Simulation summary

When BeZn3S4 in P-43m is calculated with DFT (LDA), the polycrystalline shear modulus in the Voigt-Reuss-Hill approximation is 43.29 GPa, the VRH Young's modulus is 112.1 GPa, the elastic constant C11 is 127.8 GPa, the elastic constant C12 is 72.49 GPa, the elastic constant C44 is 58.48 GPa and the highest Gamma-point phonon wavenumber of the calculated cell is 524.0 cm^-1. When CoAuSn4 in R-3m is calculated with SevenNet-0 (machine-learned potential), the polycrystalline shear modulus in the Voigt-Reuss-Hill approximation is 14.08 GPa, the VRH Young's modulus is 39.65 GPa, the elastic constant C11 is 83.44 GPa, the elastic constant C12 is 59.66 GPa, the elastic constant C13 is 67.35 GPa and the elastic constant C33 is 98.85 GPa. When Sc8Te3Se in Amm2 is calculated with PET-OMat-S (machine-learned potential), the polycrystalline shear modulus in the Voigt-Reuss-Hill approximation is 35.61 GPa, the VRH Young's modulus is 91.27 GPa, the highest Gamma-point phonon wavenumber of the calculated cell is 285.1 cm^-1, the mixing energy relative to Sc2Te and Sc2Se in the I4/mmm structure is 12.69 meV/atom, the Poisson's ratio from the Hill-averaged bulk and shear moduli is 0.282 and the polycrystalline P-wave velocity is 4.772 km/s. We ran PET-OMat-S (machine-learned potential) on Ba4Sb3As in P1 and found that its polycrystalline shear modulus in the Voigt-Reuss-Hill approximation is 14.04 GPa, its VRH Young's modulus is 35.86 GPa, its highest Gamma-point phonon wavenumber of the calculated cell is 181.1 cm^-1, its mixing energy relative to BaSb and BaAs in the C2/m structure is 14.70 meV/atom, its Poisson's ratio from the Hill-averaged bulk and shear moduli is 0.278 and its polycrystalline P-wave velocity is 2.961 km/s. When CuGe2As3 in Imm2 is calculated with PET-OMAD-S (machine-learned potential), the polycrystalline shear modulus in the Voigt-Reuss-Hill approximation is 29.58 GPa, the VRH Young's modulus is 77.52 GPa, the Poisson's ratio from the Hill-averaged bulk and shear moduli is 0.310, the polycrystalline P-wave velocity is 4.426 km/s, the transverse elastic wave velocity in the polycrystal is 2.320 km/s and the θD from the mean sound velocity is 276.4 K. When Li2BaP2 in Fmmm is calculated with DFT (r2SCAN), the polycrystalline shear modulus in the Voigt-Reuss-Hill approximation is 41.57 GPa, the VRH Young's modulus is 96.09 GPa, the Poisson's ratio from the Hill-averaged bulk and shear moduli is 0.156, the polycrystalline P-wave velocity is 5.396 km/s, the transverse elastic wave velocity in the polycrystal is 3.446 km/s and the θD from the mean sound velocity is 413.8 K. When Nb2Mo5W in Immm is calculated with MACE-MPA-0 (machine-learned potential), the polycrystalline shear modulus in the Voigt-Reuss-Hill approximation is 107.6 GPa, the VRH Young's modulus is 287.8 GPa, the highest Gamma-point phonon wavenumber of the calculated cell is 262.2 cm^-1, the mixing energy relative to NbMo3 and NbW3 in the Immm structure is 1.999 meV/atom, the Poisson's ratio from the Hill-averaged bulk and shear moduli is 0.337 and the polycrystalline P-wave velocity is 6.369 km/s. We ran PET-OMAD-S (machine-learned potential) on Mo5Pt4 in I4/mmm and found that its polycrystalline shear modulus in the Voigt-Reuss-Hill approximation is 111.9 GPa, its VRH Young's modulus is 296.7 GPa, its elastic constant C11 is 460.8 GPa, its elastic constant C12 is 147.5 GPa, its elastic constant C13 is 243.3 GPa and its elastic constant C33 is 373.6 GPa. We ran PET-OMAD-S (machine-learned potential) on W6Ag in R-3 and found that its polycrystalline shear modulus in the Voigt-Reuss-Hill approximation is 96.11 GPa, its VRH Young's modulus is 258.3 GPa, its elastic constant C11 is 416.9 GPa, its elastic constant C12 is 218.4 GPa, its elastic constant C13 is 187.7 GPa and its elastic constant C33 is 462.1 GPa. When FrAgSnCl5F in P1 is calculated with hybrid DFT (HSE06), the polycrystalline shear modulus in the Voigt-Reuss-Hill approximation is 3.63 GPa, the VRH Young's modulus is 9.65 GPa, the mixing energy relative to FrAgSnF6 and FrAgSnCl6 in the P312 structure is -12.65 meV/atom, the Poisson's ratio from the Hill-averaged bulk and shear moduli is 0.327, the polycrystalline P-wave velocity is 1.981 km/s and the transverse elastic wave velocity in the polycrystal is 1.004 km/s. We ran PET-OMAD-S (machine-learned potential) on Sc5Ag4Zn in P4/mmm and found that its polycrystalline shear modulus in the Voigt-Reuss-Hill approximation is 33.53 GPa, its VRH Young's modulus is 88.69 GPa, its elastic constant C11 is 106.2 GPa, its elastic constant C12 is 70.88 GPa, its elastic constant C13 is 72.26 GPa and its elastic constant C33 is 106.4 GPa. We ran PBEsol0 on zinc-blende magnesium sulphide and found that its polycrystalline shear modulus in the Voigt-Reuss-Hill approximation is 20.05 GPa, its VRH Young's modulus is 54.32 GPa, its elastic constant C11 is 76.48 GPa, its elastic constant C12 is 55.24 GPa, its elastic constant C44 is 30.64 GPa and its Poisson's ratio from the Hill-averaged bulk and shear moduli is 0.355. We ran EAM (force field) on Mo3Ag in Cmmm and found that its polycrystalline shear modulus in the Voigt-Reuss-Hill approximation is 81.09 GPa, its VRH Young's modulus is 212.3 GPa, its Poisson's ratio from the Hill-averaged bulk and shear moduli is 0.309, its polycrystalline P-wave velocity is 5.386 km/s, its transverse elastic wave velocity in the polycrystal is 2.833 km/s and its θD from the mean sound velocity is 372.3 K. We ran MACE-MPA-0 (machine-learned potential) on Fe3PdPtNi2 in P-1 and found that its polycrystalline shear modulus in the Voigt-Reuss-Hill approximation is 66.63 GPa, its VRH Young's modulus is 177.6 GPa, its highest Gamma-point phonon wavenumber of the calculated cell is 240.2 cm^-1, its mixing energy relative to Fe3Pt2Ni2 and Fe3Pd2Ni2 in the C2/m structure is 0.018 meV/atom, its Poisson's ratio from the Hill-averaged bulk and shear moduli is 0.333 and its polycrystalline P-wave velocity is 4.979 km/s. When AlInSe2 in Cm is calculated with vdW-DF2, the polycrystalline shear modulus in the Voigt-Reuss-Hill approximation is 11.97 GPa, the VRH Young's modulus is 30.43 GPa, the mixing energy relative to InSe and AlSe in the R3m structure is -12.88 meV/atom and the Poisson's ratio from the Hill-averaged bulk and shear moduli is 0.272. When NiAg2Cu4 in R3m is calculated with EAM (force field), the polycrystalline shear modulus in the Voigt-Reuss-Hill approximation is 29.63 GPa, the VRH Young's modulus is 81.97 GPa, the elastic constant C11 is 153.3 GPa, the elastic constant C12 is 89.25 GPa, the elastic constant C13 is 89.67 GPa and the elastic constant C33 is 224.4 GPa. We ran PET-OMAD-S (machine-learned potential) on Ti4MoWP4 in P4/m and found that its polycrystalline shear modulus in the Voigt-Reuss-Hill approximation is 100.4 GPa, its VRH Young's modulus is 253.8 GPa, its highest Gamma-point phonon wavenumber of the calculated cell is 389.4 cm^-1, its mixing energy relative to Ti2WP2 and Ti2MoP2 in the P4/mbm structure is -1.217 meV/atom, its Poisson's ratio from the Hill-averaged bulk and shear moduli is 0.264 and its polycrystalline P-wave velocity is 6.594 km/s. We ran MACE-MPA-0 (machine-learned potential) on Nb5MoSn2 in P-4m2 and found that its polycrystalline shear modulus in the Voigt-Reuss-Hill approximation is 71.19 GPa, its VRH Young's modulus is 185.1 GPa, its elastic constant C11 is 263.6 GPa, its elastic constant C12 is 92.21 GPa, its elastic constant C13 is 94.07 GPa and its elastic constant C33 is 306.1 GPa. When Rb4Cu3AuO8 in Cm is calculated with MACE-MPA-0 (machine-learned potential), the polycrystalline shear modulus in the Voigt-Reuss-Hill approximation is 14.89 GPa, the VRH Young's modulus is 39.13 GPa, the highest Gamma-point phonon wavenumber of the calculated cell is 631.9 cm^-1, the mixing energy relative to RbCuO2 and RbAuO2 in the Cmcm structure is 2.500 meV/atom, the Poisson's ratio from the Hill-averaged bulk and shear moduli is 0.314 and the polycrystalline P-wave velocity is 3.592 km/s. We ran MACE-MPA-0 (machine-learned potential) on Ti5In in Amm2 and found that its polycrystalline shear modulus in the Voigt-Reuss-Hill approximation is 27.09 GPa, its VRH Young's modulus is 74.94 GPa, its Poisson's ratio from the Hill-averaged bulk and shear moduli is 0.383, its polycrystalline P-wave velocity is 5.122 km/s, its transverse elastic wave velocity in the polycrystal is 2.229 km/s and its θD from the mean sound velocity is 286.1 K. We ran SevenNet-l3i5 (machine-learned potential) on Rb2KTcO4 in I-4 and found that its polycrystalline shear modulus in the Voigt-Reuss-Hill approximation is 6.78 GPa, its VRH Young's modulus is 18.64 GPa, its elastic constant C11 is 51.82 GPa, its elastic constant C12 is 14.30 GPa, its elastic constant C13 is 19.14 GPa and its elastic constant C33 is 26.11 GPa. When ScRhAu2 in I4/mmm is calculated with SevenNet-0 (machine-learned potential) (remark: doubtful: it relaxed to a cell whose proportions differ from the given one's by over 8%), the polycrystalline shear modulus in the Voigt-Reuss-Hill approximation is 21.84 GPa, the VRH Young's modulus is 62.13 GPa, the elastic constant C11 is 155.8 GPa, the elastic constant C12 is 128.1 GPa, the elastic constant C13 is 117.0 GPa and the elastic constant C33 is 167.1 GPa. We ran DFT-PBEsol on SnGe3STe2Se in P1 and found that its polycrystalline shear modulus in the Voigt-Reuss-Hill approximation is 27.50 GPa, its VRH Young's modulus is 68.56 GPa, its highest Gamma-point phonon wavenumber of the calculated cell is 202.8 cm^-1, its Poisson's ratio from the Hill-averaged bulk and shear moduli is 0.247, its polycrystalline P-wave velocity is 3.718 km/s and its transverse elastic wave velocity in the polycrystal is 2.156 km/s. We ran rigid-ion Morse (force field) on Sr4SiGeO8 in F222 and found that its polycrystalline shear modulus in the Voigt-Reuss-Hill approximation is 25.93 GPa, its VRH Young's modulus is 68.98 GPa, its highest Gamma-point phonon wavenumber of the calculated cell is 880.0 cm^-1, its mixing energy relative to Sr2GeO4 and Sr2SiO4 in the Fddd structure is 2.311 meV/atom, its Poisson's ratio from the Hill-averaged bulk and shear moduli is 0.330 and its polycrystalline P-wave velocity is 4.905 km/s.